a vacant S site near the amorphous HfO₂/monolayer MoS₂ interface (1.5 Å into monolayer MoS₂ from interface 2, site bonded to 3 Mo) was studied in r2SCAN+rVV10 (remark: one site in one model; a nearby site is lower; a lower state of another sort isn't counted; a broken-symmetry spin state; the same calculation in HSE06 missed its lab check), where its effective correlation energy U (charge -2) equals 0.71 eV. Within HISS, the Si-for-C substitution in the near-interface region of the SiO₂/4H-SiC(11-20) stack (2.0 Å inside the 4H-SiC as measured from interface 2, site with 4 bonds to Si) (remark: one site in one model; includes a wider rearrangement of the stack; not converged with the cell's size; its depth differs with its charge; the same calculation in HSE06 missed its lab check) is found to have an effective correlation energy U (charge +1) of -0.83 eV. Within DD-PBE0, a peroxide-type STH defect (q = +2) in a-InGaZnO₄ (low density, 5.53 g cm⁻³) (on atoms within a few Å of an O site at the top of the valence band, originally bonded to Ga at 2.00 Å, Zn at 2.06 Å, In at 2.08 Å, In at 2.16 Å) (remark: a learned potential made the glass; not checked against measurements, and a related check on crystals missed; a single hole may be bound too weakly; one site in one model; includes a lasting rearrangement of the glass; a lower form of another sort isn't counted) is found to have an effective correlation energy U of -0.15 eV. Within HSE06 (relaxed in HSE06), interstitial O in amorphous In-Ga-Zn oxide (In:Ga:Zn = 5:1:3) (at a site where it rests at charge 0 as a peroxide ion, with O bonded to Ga at 2.03 Å, Zn at 2.14 Å, In at 2.37 Å, and O bonded to Zn at 2.13 Å, Zn at 2.21 Å, In at 2.31 Å) (remark: a learned potential made the glass; not checked against measurements, and a related check on crystals missed; one site in one model) is found to have an effective correlation energy U of -0.57 eV. interstitial O₂ in amorphous In-Zn-O (In:Zn = 1:5) (site bordering a void, geometry at charge 0: spin-triplet O₂, one O without metal bonds, the other with d(O–Zn) = 2.34 Å) was studied in HSE06 (relaxed in HSE06) (remark: a learned potential made the glass; not checked against measurements, and a related check on crystals missed; one site in one model; includes a lasting rearrangement of the glass), where its effective correlation energy U equals 1.55 eV. the nitrogen-on-oxygen substitutional defect in amorphous indium-gallium-zinc oxide (In:Ga:Zn molar ratio of 2:3:1) (O site, originally CN = 4 with r(Ga–O) = 1.94, 2.06 Å and r(In–O) = 2.23, 2.37 Å) was studied in r2SCAN (remark: a learned potential made the glass; not checked against measurements, and a related check on crystals missed; a single hole may be bound too weakly; one site in one model), where its effective correlation energy U equals -0.89 eV. Within r2SCAN, a Ge vacancy near the interface of SiO2 on relaxed Si0.75Ge0.25(001) (in the Si₀.₇₅Ge₀.₂₅, 7.9 Å away from interface 1, site bonded to 1 germanium and 3 silicon atoms) (remark: one site in one model; not converged with the cell's size; the same calculation in HSE06 missed its lab check) is found to have an effective correlation energy U (charge -1) of 0.38 eV, an effective correlation energy U (charge -2) of 0.48 eV and an effective correlation energy U (charge -3) of 0.21 eV. Within r2SCAN, interstitial O in amorphous In-Ga-Zn-O with an In:Ga:Zn atomic ratio of 3:2:1 (peroxide site, distances for charge 0: r(In–O_a) = 2.10, 2.12 Å, r(Zn–O_b) = 2.18 Å, r(In–O_b) = 2.21 Å) (remark: a learned potential made the glass; not checked against measurements, and a related check on crystals missed; a single hole may be bound too weakly; one site in one model; a lower form of another sort isn't counted) is found to have an effective correlation energy U of -0.54 eV. Within r2SCAN, H_i close to the Si(001)–Si₄O₅N₂ boundary (bonded to 2 Si (charge +1) or 1 Si (charge -1), 5.5 Å into Si from interface 1) (remark: one site in one model; its depth differs with its charge; the same calculation in HSE06 missed its lab check) is found to have an effective correlation energy U (charge 0) of 0.02 eV. Within HSE06, a hole-induced peroxide defect (self-trapped holes, net charge +2) in amorphous In-Ga-Zn oxide of atomic ratio In:Ga:Zn = 3:1:1 (in a few-Å radius around a VBM O site, initial first shell: 1 Zn at 1.93 Å and 3 In at 2.15, 2.22, 2.26 Å) (remark: a learned potential made the glass; not checked against measurements, and a related check on crystals missed; a single hole may be bound too weakly; one site in one model; includes a lasting rearrangement of the glass) is found to have an effective correlation energy U of -1.18 eV. an O vacancy near the interface of amorphous Al2O3 on amorphous InGaZn4O7 (0.2 Å into the amorphous Al2O3 from interface 1, at a site bonded to 1 Al + 1 Ga + 2 Zn) was studied in TASK (remark: one site in one model; a nearby site is lower; a lower state of another sort isn't counted; not converged with the cell's size; a lower structure may be missing; the same calculation in HSE06 missed its lab check), where its effective correlation energy U (charge +1) equals -1.10 eV. Within r2SCAN, interstitial H near the interface of Al2O3 on Al0.25Ga0.75N(0001) (4.6 Å into the Al0.25Ga0.75N from interface 1, the Ga face, (0001), of Al0.25Ga0.75N against Al2O3, bonded to 1 N at charge +1, bonded to 1 Al + 2 Ga at charge -1) (remark: one site in one model; the H stays a proton, with its electrons on the stack's own atoms; its depth differs with its charge; the same calculation in HSE06 missed its lab check) is found to have an effective correlation energy U (charge 0) of -1.56 eV. the nitrogen-on-oxygen substitutional defect in amorphous indium-gallium-zinc oxide (In:Ga:Zn molar ratio of 4:2:3) (on O site, pre-defect bond distances 1.94 Å to Zn and 2.12/2.24/2.28 Å to In) was studied in HISS (remark: a learned potential made the glass; not checked against measurements, and a related check on crystals missed; a single hole may be bound too weakly; one site in one model), where its effective correlation energy U equals -0.22 eV. Within HISS, O interstitial in amorphous In-Zn-O (In:Zn = 2:1) (site that forms a peroxide in charge state 0, with O–In bond lengths of 2.20 and 2.26 Å for one O and 2.18, 2.26 and 2.31 Å for the other) (remark: a learned potential made the glass; not checked against measurements, and a related check on crystals missed; a single hole may be bound too weakly; one site in one model) is found to have an effective correlation energy U of -0.65 eV. interstitial O in amorphous Ga-Zn oxide (Ga:Zn = 1:5) (at a site where it rests at charge 0 as a peroxide ion, with O bonded to Zn at 1.94 Å, Zn at 2.00 Å, and O bonded to Zn at 1.96 Å, Zn at 1.97 Å) was studied in HISS (remark: a learned potential made the glass; not checked against measurements, and a related check on crystals missed; a single hole may be bound too weakly; one site in one model), where its effective correlation energy U equals -0.84 eV. one N atom replacing one O atom in amorphous In-Zn oxide (In:Zn atomic ratio 1:2) (on a fourfold-coordinated O site with Zn (1.92, 1.99, 2.06 Å) and In (2.28 Å) neighbors in the pristine host) was studied in DD-PBE0 (remark: a learned potential made the glass; not checked against measurements, and a related check on crystals missed; a single hole may be bound too weakly; one site in one model), where its effective correlation energy U equals -0.36 eV.